Calculated properties

Sr2TiTaO6 [P4/mmm] was studied in optB88-vdW, where its density of states within about 0.2 eV of the Fermi energy equals 0.216 states/eV per atom. Within LDA, Tl$_2$LiScF$_6$ [Fm-3m] (at 6 gigapascals) (remark: doubtful) is found to have a hole conductivity effective mass (directional harmonic mean) of 1.069 m₀. Nb$_3$Mo$_5$N$_8$ [Cm] (+1.6% axial strain along [100] at fixed cross-section) was studied in PBE, where its strain-induced change in total energy equals 3.834 meV/atom and its uniaxial stress (tension positive) equals 7.479 GPa. Within mBJ, LaCuOSe [P4/nmm] (-1% biaxial strain in the (001) plane) is found to have a calculated direct gap E$_g$,dir of 1.853 eV. Experiment gives unstrained LaCuOSe (ZrCuSiAs type, P4/nmm) a band gap of 2.8 eV. B2 IrAl [Pm-3m] (at 6 gigapascals) was studied in PBE, where its ħω_p (directional average) equals 4.381 eV and its product of resistivity and electron mean free path, averaged over directions equals 23.09 10⁻¹⁶ Ω m². YSn$_3$ [Fm-3m] was studied in PW91, where its density of states within about 0.2 eV of the Fermi energy equals 0.734 states/eV per atom and its average Fermi velocity equals 6.045 10⁵ m/s. Within LDA, AgLi$_3$H$_8$N$_4$ [I-4] (remark: doubtful) is found to have a hole conductivity effective mass (directional harmonic mean) of 2.507 m₀. Within PET-OMat-S (machine-learned potential), Al$_2$InN$_3$ [P-3m1] ((0001) in-plane biaxial strain of -1%) is found to have a strain-induced change in total energy of 3.209 meV/atom and an average in-plane normal stress (+ tensile, − compressive) of -5.073 GPa.